Task: estimate the r2SCAN+rVV10 result for SnGe4O(AsO4)6 (No. 148).
Answer: net magnetization 0.0 μB/atom

Q: What does r2SCAN+U give for SmAg7Mn7InF48 (No. 1) (remark: 4f moments left out)?
A: The net magnetization is 0.2 μB/atom.

Task: estimate the r²SCAN result for Np4Zr5C5N4 (No. 139).
Answer: net magnetization 0.0 μB/atom

Q: What does r²SCAN give for MgCoS2 (No. 122)?
A: The net magnetization is 0.0 μB/atom.

Task: estimate the r²SCAN result for Ni2Cu3Bi (P4/nmm).
Answer: net magnetization 0.0 μB/atom

Task: estimate the r²SCAN result for Ho5Tm3Ir2Ga2 (No. 216) (remark: 4f moments left out).
Answer: net magnetization 0.0 μB/atom

Q: What does r2SCAN+rVV10 give for MgInAlAs2Te (No. 186)?
A: The net magnetization is 0.0 μB/atom.

Task: estimate the r2SCAN+rVV10 result for RhTaO4 (No. 109).
Answer: net magnetization 0.0 μB/atom

Task: estimate the r²SCAN result for Nb16Co16GaGe15 (No. 217).
Answer: net magnetization 0.0 μB/atom

Q: What does r²SCAN give for PdAsSe (No. 198)?
A: The net magnetization is 0.0 μB/atom.

Task: estimate the r2SCAN+rVV10 result for delta-Pd2Al3.
Answer: net magnetization 0.0 μB/atom

Task: estimate the r²SCAN result for LT-hafnium molybdate.
Answer: net magnetization 0.0 μB/atom

Task: estimate the r2SCAN+rVV10 result for Sn2O2Br (I4/mmm).
Answer: net magnetization 0.0 μB/atom

Task: estimate the r²SCAN result for MgPoF6 (R-3).
Answer: net magnetization 0.0 μB/atom

Q: What does r²SCAN give for Mg3Mn4ScTi4O16 (No. 10)?
A: The net magnetization is 0.0 μB/atom.

Q: What does r²SCAN give for orthorhombic diruthenium trisilicide?
A: The net magnetization is 0.0 μB/atom.